CaLa2Rh (No. 166)
functional: r2SCAN meta-GGA
Im ε_inter at ħω = 0.5 eV: 72
Im ε_inter at ħω = 0.75 eV: 41
Im ε_inter at ħω = 1 eV: 25
Im ε_inter at ħω = 1.25 eV: 21
Im ε_inter at ħω = 1.5 eV: 16
Im ε_inter at ħω = 2 eV: 10

Y5MgS6 (C2/m)
functional: r2SCAN meta-GGA
Im ε_inter at ħω = 0.5 eV: 109
Im ε_inter at ħω = 0.75 eV: 61
Im ε_inter at ħω = 1 eV: 19
Im ε_inter at ħω = 1.25 eV: 9.7
Im ε_inter at ħω = 1.5 eV: 6.4
Im ε_inter at ħω = 2 eV: 3.0